Task: estimate the r2SCAN+rVV10 result for the reaction O-H* + O-AlMeCl* → (O)2AlCl* + CH4 (later ligand exchange; following O-H* + AlMe2Cl → O-AlMeCl* + CH4; the grafted Al is bonded to one O and one OH of the surface) on a-SiO$_2$ with 4.1 OH/nm² (in-plane supercell area 1.45 nm²) (remark: one patch of a glass that a learned potential made).
Answer: Bader net atomic charge on the reacting O atom, transition state -1.55 e, Bader net atomic charge on the reacting H atom, transition state 0.49 e, Bader net atomic charge on the reacting Al atom, transition state 2.52 e and Bader net atomic charge on the reacting C atom, transition state -0.73 e

Q: What does rev-vdW-DF2 give for cleavage of hydrogen from surface-bound CH$_3$OH, with CH$_2$OH and H both staying adsorbed, on Al$_3$Ta(110) terminated by aluminum?
A: The C–H distance in the transition state, breaking bond is 1.49 Å, the ν$_{imag}$ of the transition state (magnitude, slab frozen) is 1371 cm-1, the Bader charge on the adsorbate in the transition state (net) is -0.80 e and the zero-point vibrational energy correction to the forward reaction barrier is -0.17 eV.

Task: estimate the DFT (r2SCAN) result for an In atom (neighbours O at 2.02, 2.11, 2.12, 2.13 and 2.21 Å; nearest metal Ga at 3.01 Å; 2.69 Å from the defect) at interstitial H (charge 0; as H on metal; nearest metals In at 2.1 Å, In at 2.7 Å, In at 2.8 Å, Zn at 3.0 Å and In at 3.4 Å) in low-density amorphous InGaZnO$_4$ (5.53 g/cm³) (remark: a learned potential made the glass; this form is never the stable one in HSE06).
Answer: spin-up minus spin-down s-electron count in the atomic PAW sphere -0.004 electrons, p spin population ρ$_p$ inside the atom's PAW sphere -0.005 electrons and spin-up minus spin-down d occupation in the atom's PAW sphere -0.001 electrons

Task: estimate the r2SCAN + Boltzmann transport with a constant mean free path result for rhombohedral Y$_2$Zn$_{17}$ [R$\bar{3}$m] (r2SCAN lattice parameters and atomic positions) (remark: this method missed its lab check; the mean Hall coefficient's sign depends on the scattering that is assumed; may not be converged; the bands' parts of the mean Hall coefficient nearly cancel, so unequal scattering could change even its sign).
Answer: ordinary Hall effect (OHE) coefficient in a weak a-axis magnetic field at 295 K (negative for electrons) 0.659 ×10⁻¹⁰ m³/C, low-field ordinary Hall coeff. (295 K, B ∥ c, n-type negative) 2.21 ×10⁻¹⁰ m³/C and ordinary ⟨R$_H$⟩ (295 K, B → 0, orientation average) 1.18 ×10⁻¹⁰ m³/C

Q: What does rev-vdW-DF2 give for the reaction Mo(N(CH3)2)* → Mo(CH3NCH2)* + H* on Mo/N-terminated β-Mo2N(001) (remark: the barrier may be too low, as DFT didn't follow the whole path)?
A: The C–H distance in the transition state, breaking bond is 1.57 Å, the ν$_{imag}$ of the transition state (magnitude, slab frozen) is 834 cm-1, the Bader charge on the adsorbate in the transition state (net) is 0.04 e and the zero-point vibrational energy correction to the forward reaction barrier is -0.18 eV.

Task: estimate the rev-vdW-DF2//r2SCAN+rVV10 result for initially bare monoclinic ZrO2(-111), after replacing 0.8 O per nm² by S (1.33 nm² cell).
Answer: ΔV$_{vac}$ relative to the unmodified surface, referenced to the bulk-like potential in the slab interior 0.25 eV

Q: What does B2GP-PLYP-D3(BJ)//ωB97X-D3(BJ) give for homolytic cleavage of the Si–N bond in gaseous SiN (parent molecule: silicon mononitride) (remark: not checked against measurements)?
A: The bond dissociation energy (BDE) at 0 K is 4.28 eV.

Q: What does ωB97X-D3(BJ) give for gaseous In(C5Me5)Me2 (name: dimethyl(pentamethylcyclopentadienyl)indium)?
A: The distance from the In centre to the nearest ligand C atom is 2.134 Å, the longest In(center)–C(ligand) distance is 3.178 Å, the C–In–C interatomic angle is 131 deg, the smallest C-In-C5Me5 angle is 94 degrees and the largest C-In-C5Me5 angle is 134 degrees.

Q: What does DFT (r2SCAN) give for Mg on Si's site next to interstitial H in 4H-SiC [P63mc] (4H polytype, charge -1, on the Si site with 4 C at 1.88 to 1.89 Å)?
A: The average partial charge from Bader analysis of 2 silicon atoms 3.1 Å away from the defect center is 2.75 e, the average partial charge from Bader analysis of 3 silicon atoms 3.3 Å away from the defect center is 2.75 e, the average partial charge from Bader analysis of 2 carbon atoms 3.3 Å away from the defect center is -2.73 e, the QTAIM charge of a single C atom 3.5 Å away from the defect centre is -2.74 e and the average partial charge from Bader analysis of 2 silicon atoms 3.5 Å away from the defect center is 2.73 e.

Q: What does r2SCAN+rVV10 give for rutile TiO2 with 2 Bi for Ti and 1 O vacancy in 8 formula units (lowest arrangement found, stress-free, space group Cm, the ideal rutile cell's axes a ≤ b) (remark: not checked against measurements)?
A: The lattice parameter along the a axis is 4.808 Å, the b lattice parameter is 4.808 Å, the c-axis length is 3.056 Å, the volume per formula unit is 35.18 Å^3 and the maximum deviation of the cell angles from 90° is 4.8 deg.

Q: What does r2SCAN ΔSCF on r2SCAN+rVV10 geometries give for an O atom (in C5H11O2; bonded to H and C) of reacted tBuCOOH (turned into C5H11O2 (with H from the slab, on Si)) on H-terminated Si$_{0.5}$Ge$_{0.5}$(100)-(2×1) (one H per dimer atom) (θ = 0.82 nm⁻²) (remark: not checked against measurements; one random arrangement of the alloy; other products may be lower)?
A: The core-level O 1s binding-energy shift (relative to O bonded to H and C in gaseous tBuCOOH) is -2.38 eV, the initial-state part of the O 1s shift (relative to O bonded to H and C in gaseous tBuCOOH) is -0.51 eV and the final-state (screening) part of the O 1s shift (relative to O bonded to H and C in gaseous tBuCOOH) is -1.87 eV.

Q: What does r2SCAN+rVV10 give for BMe3 adsorbed on TiN(111), with a full layer of NH in the places of the next N (adsorbed as the whole molecule, 1.08 per square nanometre) (remark: not checked against measurements; an idealized termination)?
A: The adsorption energy, defined as E(adsorbate/surface) − E(surface) − E(free adsorbate) is -0.44 eV.

Q: What does B2GP-PLYP-D3(BJ)//ωB97X-D3(BJ) give for dissociative electron capture by SCl to give S + Cl⁻ in the gas phase (remark: not checked against measurements)?
A: The thermochemical threshold at 0 K is -0.72 eV.

Task: estimate the rev-vdW-DF2 result for N in place of one Si atom in the top plane of the Si/Ti-terminated C54-TiSi2(131) surface (lattice parameters a < b < c, N moves off the lattice site on relaxation) (remark: this method missed its lab check on pure metals; metastable, as a structure with a displaced host atom lies lower).
Answer: substitutional impurity formation energy (μ_N set by gaseous NH$_3$ minus 3/2 H$_2$, μ_Si by bulk solid Si) 0.75 eV and E$_{seg}$ (vs. equivalent site 4.6 Å deep, negative when this site is preferred) -1.79 eV

Task: estimate the r2SCAN+rVV10 result for the reaction Si-O + HCl → Si-Cl + H-O of one molecule with one Si-O bond in organosilicate glass (SiCOH) with two methyl groups to three Si (modelled as Si27C18O45H54) (mean over 3 typical bonds) (remark: this method missed its lab check on reaction energies; the glass is a bond-switching model).
Answer: energy of the product minus that of the free molecule plus the empty glass 0.43 eV

Q: What does B2GP-PLYP-D3(BJ)//ωB97X-D3(BJ) give for the dissociation of an isolated BH$_2$(OH$_2$) molecule into BH(OH$_2$) and H⁻ upon capture of a free electron (remark: not checked against measurements; a structure keeps a stray imaginary mode; the neutral has a lower form)?
A: The thermochemical threshold at 0 K is 3.30 eV.

Task: estimate the DFT (r2SCAN) result for the polar Pca2₁ phase of ZrO$_2$ with 6.25 cat.% Sc and compensating vacancies on 1.56% of O sites ((001)-oriented film, ε = -2% (biaxial), one Zr$_{30}$Sc$_2$O$_{63}$ special quasirandom structure, monodomain, x1 along the long cell axis, x3 along P referenced to fluorite) (remark: not checked against measurements).
Answer: elastic tensor component C$_{44}$ 82 GPa, elastic tensor component C$_{55}$ 88 GPa and elastic tensor component C$_{66}$ 128 GPa

Task: estimate the r2SCAN-D4//rev-vdW-DF2 result for solid Ti(C8H11)Br3 (C8H11 has SMILES Cc1cc[c-](C)c1C) (molecular crystal, SG P$\bar{1}$, 2 f.u./primitive cell) (remark: the same calculation in rev-vdW-DF2 missed its lab check on differences between like compounds).
Answer: static sublimation energy without vibrational contributions 91.9 kJ mol⁻¹, enthalpy of sublimation at 298 K 87.7 kJ mol⁻¹ and D4 term of the sublimation energy excluding zero-point and thermal effects 50.0 kJ mol⁻¹

Q: What does DD-PBE0 on HSE06 geometries give for a pair made of fluorine on the oxygen site and magnesium on the indium site in c-indium oxide (charge +1, spin 1/2, on the In site with 6 O at a mean 2.18 Å, about C1 symmetry, nucleus: In with 6 O at 2.13 to 2.30 Å, 4.83 Å from the atom with the most spin) (remark: the isotropic part lacks core polarization)?
A: The ¹¹⁵In isotropic hyperfine constant is -41.9 MHz and the ¹¹⁵In dipolar hyperfine coupling T (A∥ = A$_{iso}$ + 2T) is 1.31 MHz.

Task: estimate the ωB97X-D3(BJ) result for gaseous TaCl5(NCMe)⁻ (doublet, anion of: (acetonitrile)pentachlorotantalum).
Answer: Hirshfeld charge q(Ta) 0.39 e, least positive chlorine partial atomic charge (Hirshfeld) -0.35 e, most positive Hirshfeld charge on a single Cl atom -0.27 e, Hirshfeld charge on the acetonitrile ligand 0.16 e, Hirshfeld spin population ρ$_{spin}$(Ta) 0.73 and lowest Hirshfeld spin population among the chlorine atoms 0.00

Q: What does HSE06 on r2SCAN geometries give for an O atom (bonded to 1 In and 2 Ga at 1.83 to 2.08 Å) in amorphous In-Ga-Zn oxide (In:Ga:Zn = 1:2:1) (defect-free, quenched sample 4) (remark: such values missed their lab check; a learned potential made the glass)?
A: The C_Q(¹⁷O) is 6.07 MHz.

Q: What does ωB97X-D3(BJ) give for gaseous RhH(SiHCl2)(C2H4)(acac) (acac: acetylacetonate)?
A: The electric dipole moment is 4.39 D.

Task: estimate the harmonic transition-state theory on optB88-vdW//rev-vdW-DF2 result for the reaction cyclo[CCCHCHCH]* → CHCHCHCC* on Ni-terminated δ-Ni2Si(100) (axes b < a < c) (remark: the same calculation in rev-vdW-DF2 missed its lab check on barriers).
Answer: decadic logarithm of the forward rate coefficient in s⁻¹ at 200 °C -0.4, decadic logarithm of the forward rate coefficient in s⁻¹ at 300 °C 1.9, decadic logarithm of the forward rate coefficient in s⁻¹ at 400 °C 3.6 and log10(k_−1/s⁻¹), reverse step, T = 300 °C 8.8

Task: estimate the DFT (r2SCAN) result for an O atom (bonded to 2 In and 1 Zn; to 2 In, 1 Ga and 1 Zn without the defect; 2.18 Å from the defect) at an O vacancy holding one H (charge +1; as H on metal; the missing O was bonded to 2 In, 1 Ga and 1 Zn; nearest metals Ga at 1.9 Å, In at 2.4 Å, In at 2.5 Å, Zn at 2.6 Å and In at 3.4 Å) in amorphous In-Ga-Zn oxide (In:Ga:Zn = 3:1:1) (remark: such values missed their lab check; a learned potential made the glass).
Answer: C_Q(¹⁷O) 4.22 MHz and electric-field-gradient (EFG) asymmetry η 0.57

Task: estimate the r2SCAN+rVV10//rev-vdW-DF2 result for an adlayer of MoCp on Si-terminated hexagonal MoSi2(10-11) (slab cell with a surface area of 1.07 nm²) (remark: not checked against measurements).
Answer: average formation energy per adsorbate with respect to solid Mo, CH$_4$ gas and H$_2$ gas, 0.9 adsorbates/nm² 4.77 eV, average formation energy per adsorbate with respect to solid Mo, CH$_4$ gas and H$_2$ gas, 1.9 adsorbates/nm² 4.84 eV and average formation energy per adsorbate with respect to solid Mo, CH$_4$ gas and H$_2$ gas, 2.8 adsorbates/nm² 4.91 eV

Q: What does hybrid DFT (HSE06) give for N replacing O near the interface of an amorphous HfO$_2$ layer on amorphous In$_3$GaZn$_2$O$_8$ (6.4 angstroms inside the In$_3$GaZn$_2$O$_8$ (amorphous) from interface 1) (remark: one site in one model; a metastable level; the glass itself may hold the carrier; includes a wider rearrangement of the stack; this method missed its lab check)?
A: The +1/0 trap level above the valence band edge of amorphous In$_3$GaZn$_2$O$_8$ is 1.46 eV.

Q: What does a collision-limit estimate on PBE0-D3(BJ) with Lindemann falloff give for the gas-phase reaction CH3CHCH2 → CH2CH + CH3 (remark: not checked against measurements)?
A: The log10 of the upper limit to the rate constant in s⁻¹ at 300 °C in 100 Pa of N$_2$ is -19.4.

Q: What does RPBE//rev-vdW-DF2 give for the reaction CuCl* + H* → Cu* + HCl* on Cu(111) (remark: this method puts whole depositions too far uphill)?
A: The reaction energy with each species adsorbed separately is 0.89 eV.

Task: estimate the rev-vdW-DF2 result for substitutional Ni on one Si site 2.5 Å below the Si-terminated (112) surface of tetragonal WSi$_2$ (remark: this method missed its lab check on pure metals; metastable, as a structure with a displaced host atom lies lower).
Answer: substitution energy E$_{sub}$ (Ni from FM bulk Ni, Si to bulk Si) 0.92 eV and E$_{seg}$ (vs. equivalent site 4.4 Å deep, negative when this site is preferred) -0.49 eV

Q: What does RPBE ΔSCF on r2SCAN+rVV10 geometries give for a surface Mo atom (bonded to O and 10 Mo, and to O of the adsorbate; 1.1 Å below the adsorbate-free surface's top heavy atom) beside intact adsorbed CF3COOH on Mo(110)-(2×1)-O (θ = 1/2, 3-fold hollow sites) (θ = 0.89 nm⁻²) (remark: its lab check passed, but had no case like this; at best metastable, as a reacted form is lower)?
A: The Mo 3d5/2 core-level binding energy (CLBE, Fermi-level reference, aligned to one measured peak) is 228.18 eV and the Mo 3d5/2 binding energy shift relative to the substrate peak is 0.28 eV.

Q: What does a mean-field microkinetic model on optB88-vdW//rev-vdW-DF2 (worse than guessing on published processes) give for thermal atomic layer deposition of Ru on Ru(0001) using RuCp2 and H$_2$O (doses: 10 Pa for 2 s then 100 Pa for 10 s, with 5 s purges) (remark: this model missed its lab check; the model has no sink for the precursor's carbon, so any that stays limits growth; no growth of Ru, with solid C favoured; that may be false, as this functional puts deposition too far uphill)?
A: The net Ru gain per ALD cycle at a substrate temperature of 200 °C is 0.00 atoms/nm² and the net Ru gain per ALD cycle at a substrate temperature of 300 °C is 0.00 atoms/nm².

Q: What does ωB97M-V/C-PCM//B3LYP-D4 give for the aqueous reaction HF + H9N3O2Si3 (SMILES O[Si]1(O)N[SiH2]N[SiH2]N1) → SiF(OH)2(NHSiH2NHSiH2NH2) (1 mol dm⁻³ in pure water, undissociated forms, no explicit solvent) (remark: checked against only a few measurements)?
A: The reaction free energy at 25 °C is -71.4 kJ mol⁻¹.